First-principles data

amorphous InGaZnO4, O atom (bonded to 2 In and 1 Ga; 2.94 Å from the defect) at an O vacancy holding one H (charge -1; as H on metal; the missing O was bonded to 2 In and 1 Ga; nearest metals Ga at 2.1 Å, Ga at 2.3 Å, In at 2.6 Å, In at 2.8 Å and In at 3.5 Å) by r2SCAN (remark: such values missed their lab check; a learned potential made the glass; it may ionize in a larger cell; metals trap two of the electrons, and in HSE06 such forms are almost never as stable as charge +1) → electric quadrupole coupling constant C_Q of the O-17 nucleus 4.82 MHz, asymmetry parameter η of the electric field gradient tensor 0.22
amorphous In-Zn oxide (In:Zn = 2:1), O atom (bonded to 4 In; 3.21 Å from the defect) at an O vacancy (charge 0; the missing O was bonded to 3 In; nearest metals In at 1.7 Å, In at 1.8 Å, In at 2.8 Å, In at 3.3 Å and In at 3.7 Å) by r2SCAN (remark: such values missed their lab check; a learned potential made the glass; the sign means little, as η is near 1) → electric quadrupole coupling constant C_Q of the O-17 nucleus -1.96 MHz, asymmetry parameter η of the electric field gradient tensor 0.93
amorphous In-Ga-Zn oxide (In:Ga:Zn = 1:3:2), O atom (bonded to 1 In, 1 Ga and 1 Zn; 2.92 Å from the defect) at an O vacancy holding one H (charge +1; as H on metal; the missing O was bonded to 2 In, 1 Ga and 1 Zn; nearest metals Ga at 1.7 Å, In at 2.1 Å, In at 2.6 Å, Zn at 2.6 Å and Ga at 3.7 Å) by r2SCAN (remark: such values missed their lab check; a learned potential made the glass) → electric quadrupole coupling constant C_Q of the O-17 nucleus 4.88 MHz, asymmetry parameter η of the electric field gradient tensor 0.61
a-In–Ga–Zn–O with cation ratio In:Ga:Zn = 1:1:4, O atom (bonded to 2 In, 1 Ga and 1 Zn at 1.91 to 2.20 Å), defect-free quenched configuration #3 by HSE06 on r2SCAN geometries (remark: such values missed their lab check; a learned potential made the glass) → electric quadrupole coupling constant C_Q of the O-17 nucleus 1.69 MHz
a-In–Ga–Zn–O with cation ratio In:Ga:Zn = 4:1:1, O atom (bonded to 2 In and 2 Ga at 1.88 to 2.63 Å), defect-free quenched configuration #2 by r2SCAN (remark: such values missed their lab check; a learned potential made the glass) → electric quadrupole coupling constant C_Q of the O-17 nucleus 4.06 MHz, asymmetry parameter η of the electric field gradient tensor 0.64
a-In–Ga–Zn–O with cation ratio In:Ga:Zn = 2:1:2, O atom (bonded to 1 In, 1 Ga and 1 Zn; 3.25 Å from the defect) at interstitial H (charge +1; as a hydroxyl; nearest metals In at 2.6 Å, Zn at 2.7 Å, In at 2.7 Å, In at 2.7 Å and In at 2.8 Å) by r2SCAN (remark: such values missed their lab check; a learned potential made the glass) → electric quadrupole coupling constant C_Q of the O-17 nucleus -3.33 MHz, asymmetry parameter η of the electric field gradient tensor 0.53
amorphous In-Zn-O with In:Zn = 1:2, O atom (of a hydroxyl; neighbours Zn at 2.00 Å (which has 4 O), In at 2.17 Å (6 O), In at 2.24 Å (6 O); H at 1.020 Å; 1.02 Å from the defect) at interstitial H (charge +1; as a hydroxyl; nearest metals Zn at 2.3 Å, Zn at 2.4 Å, In at 2.4 Å, Zn at 2.4 Å and In at 2.8 Å) by LAK on r2SCAN geometries (remark: such values missed their lab check; a learned potential made the glass; the sign means little, as η is near 1) → electric quadrupole coupling constant C_Q of the O-17 nucleus -3.61 MHz, asymmetry parameter η of the electric field gradient tensor 0.73
amorphous Ga2O3, O atom (bonded to 3 Ga; 3.27 Å from the defect) at an O vacancy (charge +2; the missing O was bonded to 4 Ga; nearest metals Ga at 2.1 Å, Ga at 2.2 Å, Ga at 2.3 Å, Ga at 2.4 Å and Ga at 3.3 Å) by HSE06 on r2SCAN geometries (remark: such values missed their lab check; a learned potential made the glass) → electric quadrupole coupling constant C_Q of the O-17 nucleus 5.23 MHz